When ordered In0.5Ga0.5Se0.5S0.5 [P-3m1, trigonal] is calculated with r2SCAN+rVV10, the density is 4.81 g/cm³, the energy above competing phases is 41 meV/atom and the cohesive energy is 3.54 eV/atom.
When La5Cu2Au3Al15 intermetallic [I4mm, tetragonal] is calculated with DFT-r2SCAN, the volume is 20.4 Å³/atom.
When CuCd2GaTe4 (copper cadmium gallium telluride) [I-4, tetragonal] is calculated with r2SCAN+rVV10 (remark: without LO-TO splitting), the highest zone-center phonon is 208 cm-1.
We ran DFT-PBEsol on Ca6TiO8 (calcium titanium oxide) [Fm-3m, cubic] (temperature: 300) and found that its lattice thermal conductivity along c at 300 K by the Boltzmann equation in PBEsol is 7.13 W/(m K).